Ag₂Cu₇ (space group Immm, no. 71), (110) surface plane, 8.4 Å thin film
functional: r²SCAN+D4
electronic DOS in a window of about ±0.2 eV centered on the Fermi energy: 0.277 states/eV per atom

TiNb₃C₂As₂ (space group P3m1, no. 156), (112̄0) surface plane, 4.9 Å thin film
functional: GGA-PBEsol
electronic DOS in a window of about ±0.2 eV centered on the Fermi energy: 0.558 states/eV per atom